Calculated properties

RbKAuSb (Amm2), Si-for-Sb substitution (10-fold site), 1 of 8 replaced | HSE06 | substitution energy 2.0 eV